Task: estimate the r2SCAN meta-GGA result for Lu2MoO6 in C2/c, No. 15.
Answer: density 8.21 g/cm³, energy above competing phases -31 meV/atom and cohesive energy 6.65 eV/atom

Q: What does r2SCAN+rVV10 give for BrF3O4Sb4 in Pm, No. 6?
A: The density is 5.16 g/cm³, the energy above competing phases is 31 meV/atom and the cohesive energy is 3.94 eV/atom.

Task: estimate the r2SCAN+rVV10 result for AsAu4Ba8P3 in Pm-3m, No. 221.
Answer: density 7.06 g/cm³, energy above competing phases 27 meV/atom and cohesive energy 3.99 eV/atom

Task: estimate the r2SCAN meta-GGA result for F3O9TaW3 in R3m, No. 160 (no spin).
Answer: density 6.70 g/cm³, cohesive energy 6.38 eV/atom and states at Fermi level 0.181 per eV per atom

Task: estimate the r2SCAN+rVV10 result for (PH4)Cl·3HF in R3, No. 146.
Answer: density 1.60 g/cm³, energy above competing phases 44 meV/atom and cohesive energy 2.94 eV/atom

Q: What does r2SCAN+rVV10 give for FHOV in R3m, No. 160?
A: The density is 3.44 g/cm³, the energy above competing phases is 135 meV/atom and the cohesive energy is 4.87 eV/atom.

Task: estimate the r2SCAN meta-GGA result for As3GaInPtSr2 in P3m1, No. 156.
Answer: density 6.30 g/cm³, energy above competing phases 70 meV/atom, cohesive energy 3.79 eV/atom and states at Fermi level 0.31 per eV per atom

Task: estimate the r2SCAN+rVV10 result for BeGa2GeN4 in I-42m, No. 121.
Answer: density 5.63 g/cm³, energy above competing phases 32 meV/atom and cohesive energy 4.89 eV/atom

Task: estimate the r2SCAN+rVV10 result for NaSb in P2_1/c, No. 14.
Answer: density 4.14 g/cm³ and cohesive energy 2.40 eV/atom
Measurements on NaSb (P21/c) find a density of 4.03 g/cm³ (X-ray).

Q: What does r2SCAN+U give for Au3Cr7O12 in P-62m, No. 189?
A: The density is 7.73 g/cm³.

Task: estimate the r2SCAN meta-GGA result for NaH in F-43m.
Answer: density 1.14 g/cm³, energy above competing phases 69 meV/atom and cohesive energy 1.93 eV/atom
In the lab, NaH (Fm-3m) shows a cohesive energy of 1.98 eV per atom. In the lab, NaH (rock-salt, Fm-3m) shows a density of 1.396 g/cm³.

Task: estimate the optB86b-vdW result for Ba15O14 in P-3m1, No. 164.
Answer: density 5.91 g/cm³, energy above competing phases 9 meV/atom and states at Fermi level 0.13 per eV per atom

Task: estimate the DFT (PBEsol) result for YZr2N3 in P-3m1.
Answer: density 6.93 g/cm³, energy above competing phases 31 meV/atom and states at Fermi level 0.25 per eV per atom

Task: estimate the r2SCAN+rVV10 result for As2Mg in P4_12_12, No. 92.
Answer: density 3.63 g/cm³, energy above competing phases 92 meV/atom and cohesive energy 3.02 eV/atom

Q: What does r2SCAN meta-GGA give for Ba8Al16O31 in P1?
A: The density is 4.07 g/cm³, the energy above competing phases is 14 meV/atom and the cohesive energy is 6.21 eV/atom.

Q: What does r2SCAN meta-GGA give for GaRb2Te4Tl in I-42m, No. 121?
A: The density is 5.42 g/cm³, the energy above competing phases is 16 meV/atom and the cohesive energy is 2.70 eV/atom.

Task: estimate the r2SCAN+rVV10 result for HgMo2Te2Se2 in P-3m1.
Answer: density 7.91 g/cm³ and cohesive energy 3.69 eV/atom

Q: What does r2SCAN+rVV10 give for AuC4K5N4 in R3m, No. 160?
A: The density is 2.43 g/cm³, the energy above competing phases is 163 meV/atom and the cohesive energy is 4.51 eV/atom.

Q: What does r2SCAN meta-GGA give for LaP in P6_3/mmc, No. 194?
A: The density is 5.01 g/cm³, the energy above competing phases is 39 meV/atom and the cohesive energy is 5.44 eV/atom.
Experiment gives LaP (Fm-3m) a density of 5.157 g/cm³ (X-ray) and a cohesive energy of 1050 kJ/mol (heats of formation).

Task: estimate the r2SCAN meta-GGA result for BiGa2Sb2 in P3m1, No. 156 (no spin).
Answer: density 6.48 g/cm³, cohesive energy 2.75 eV/atom and states at Fermi level 0.163 per eV per atom

Task: estimate the r2SCAN meta-GGA result for As4KLa3O5Ru4Sc2 in P4/mmm, No. 123.
Answer: density 6.86 g/cm³, energy above competing phases 24 meV/atom, cohesive energy 5.90 eV/atom and states at Fermi level 0.37 per eV per atom

Task: estimate the r2SCAN meta-GGA result for Na5C4S2 in Cmcm (no spin).
Answer: density 1.97 g/cm³, cohesive energy 4.45 eV/atom and states at Fermi level 0.129 per eV per atom

Task: estimate the r2SCAN meta-GGA result for Al10Li5N20Nb3V2 in P2_1/m, No. 11.
Answer: density 3.90 g/cm³ and cohesive energy 5.48 eV/atom

Q: What does r2SCAN meta-GGA give for NaErO2 in C2/c?
A: The density is 7.03 g/cm³.